Computed values

Crystal & Case & Method & Remark & ¹⁷O quadrupolar coupling constant C_Q [MHz] \\
\hline
amorphous In-Ga-O with In:Ga = 1:5 & O atom (bonded to 2 In and 1 Ga; 3.30 Å from the defect) at an O vacancy holding two H (charge 0; as two H on metals; the missing O was bonded to 3 Ga; nearest metals Ga at 1.9 Å, Ga at 2.0 Å, Ga at 2.1 Å, Ga at 3.7 Å and Ga at 3.9 Å) & HSE06 on r2SCAN geometries & such values missed their lab check; a learned potential made the glass & 5.88 \\